First-principles data

[r²SCAN+U+rVV10] Cs2NaCrCl6 (Fm-3m): average QTAIM atomic volume of Cs = 35.1 Å3, average QTAIM atomic volume of Na = 8.9 Å3, average QTAIM atomic volume of Cr = 9.1 Å3, average QTAIM atomic volume of Cl = 29.7 Å3
[r2SCAN] ScFeNi2C (P4/mmm): average QTAIM atomic volume of Sc = 10.1 Å3, average QTAIM atomic volume of Fe = 12.5 Å3, average QTAIM atomic volume of Ni = 12.9 Å3, average QTAIM atomic volume of C = 8.9 Å3
[r²SCAN+U] RaCrP2O7 (P-1): average QTAIM atomic volume of Ra = 27.3 Å3, average QTAIM atomic volume of Cr = 11.9 Å3, average QTAIM atomic volume of P = 2.8 Å3, average QTAIM atomic volume of O = 15.3 Å3
[r2SCAN] Mo12NiSi3 (Pmmm): average QTAIM atomic volume of Mo = 14.7 Å3, average QTAIM atomic volume of Ni = 12.7 Å3, average QTAIM atomic volume of Si = 14.6 Å3
[r²SCAN+rVV10] Mg10AuBi4 (I4/m): average QTAIM atomic volume of Mg = 8.8 Å3, average QTAIM atomic volume of Au = 64.4 Å3, average QTAIM atomic volume of Bi = 61.8 Å3
[r2SCAN] Mg18Al11 (Cm): average QTAIM atomic volume of Mg = 8.8 Å3, average QTAIM atomic volume of Al = 37.4 Å3
[r2SCAN] Ag2BiF6 (Pmn2_1): average QTAIM atomic volume of Ag = 17.5 Å3, average QTAIM atomic volume of Bi = 16.9 Å3, average QTAIM atomic volume of F = 14.1 Å3
[r2SCAN] Ir2SnSb (Pmc21): average QTAIM atomic volume of Ir = 20.6 Å3, average QTAIM atomic volume of Sn = 16.5 Å3, average QTAIM atomic volume of Sb = 18.4 Å3
[r2SCAN] Sr3Rh3Cu8 (Immm): average QTAIM atomic volume of Sr = 19.5 Å3, average QTAIM atomic volume of Rh = 21.2 Å3, average QTAIM atomic volume of Cu = 17.1 Å3
[r2SCAN] La2PdSi3 (P6/mmm): average QTAIM atomic volume of La = 22.3 Å3, average QTAIM atomic volume of Pd = 23.6 Å3, average QTAIM atomic volume of Si = 21.3 Å3
[r2SCAN] Zr8Sn2Sb (C2/m): average QTAIM atomic volume of Zr = 19.8 Å3, average QTAIM atomic volume of Sn = 29.8 Å3, average QTAIM atomic volume of Sb = 30.2 Å3
[r²SCAN+rVV10] NiInZrTe3 (P2_1/m): average QTAIM atomic volume of Ni = 14.5 Å3, average QTAIM atomic volume of In = 26.9 Å3, average QTAIM atomic volume of Zr = 14.9 Å3, average QTAIM atomic volume of Te = 35.4 Å3
[r2SCAN] Cu6Au5Zn (Immm): average QTAIM atomic volume of Cu = 11.3 Å3, average QTAIM atomic volume of Au = 18.2 Å3, average QTAIM atomic volume of Zn = 11.9 Å3
[r²SCAN+rVV10] C15H19N (P-1): average QTAIM atomic volume of C = 9.6 Å3, average QTAIM atomic volume of H = 6.7 Å3, average QTAIM atomic volume of N = 11.5 Å3
[r²SCAN+U] Rb3Ni2PaO6 (C2/m): average QTAIM atomic volume of Rb = 20.5 Å3, average QTAIM atomic volume of Ni = 10.1 Å3, average QTAIM atomic volume of Pa = 15.7 Å3, average QTAIM atomic volume of O = 13.5 Å3
[r2SCAN] La3Ni3Si (C2/m): average QTAIM atomic volume of La = 24.6 Å3, average QTAIM atomic volume of Ni = 20.4 Å3, average QTAIM atomic volume of Si = 18.6 Å3
[r²SCAN+U] Magnéli phase V3O5 (P2/c): average QTAIM atomic volume of V = 7.7 Å3, average QTAIM atomic volume of O = 11.9 Å3
[r²SCAN+rVV10] C13H9Cu2N3O4 (Pc): average QTAIM atomic volume of Cu = 16.4 Å3, average QTAIM atomic volume of C = 9.6 Å3, average QTAIM atomic volume of O = 15.8 Å3, average QTAIM atomic volume of N = 14.9 Å3, average QTAIM atomic volume of H = 5.2 Å3
[r2SCAN] Ti2GaSi (P2_1/m): average QTAIM atomic volume of Ti = 11.2 Å3, average QTAIM atomic volume of Ga = 19.2 Å3, average QTAIM atomic volume of Si = 20.6 Å3
[r2SCAN] Ra2EuB6O12 (R-3): average QTAIM atomic volume of Ra = 28.9 Å3, average QTAIM atomic volume of Eu = 18.8 Å3, average QTAIM atomic volume of B = 1.7 Å3, average QTAIM atomic volume of O = 16.7 Å3
[r2SCAN] Nd3CuSnS7 (P6_3): average QTAIM atomic volume of Nd = 19.0 Å3, average QTAIM atomic volume of Cu = 13.7 Å3, average QTAIM atomic volume of Sn = 16.5 Å3, average QTAIM atomic volume of S = 26.7 Å3
[r2SCAN] Y10Ga3As3 (P-62m): average QTAIM atomic volume of Y = 18.9 Å3, average QTAIM atomic volume of Ga = 34.9 Å3, average QTAIM atomic volume of As = 33.8 Å3
[r2SCAN] Ti3TaW (C2/m): average QTAIM atomic volume of Ti = 12.2 Å3, average QTAIM atomic volume of Ta = 22.7 Å3, average QTAIM atomic volume of W = 25.5 Å3
[r²SCAN+rVV10] Li2TlInCl6 (R-3): average QTAIM atomic volume of Li = 3.6 Å3, average QTAIM atomic volume of Tl = 33.2 Å3, average QTAIM atomic volume of In = 13.4 Å3, average QTAIM atomic volume of Cl = 30.9 Å3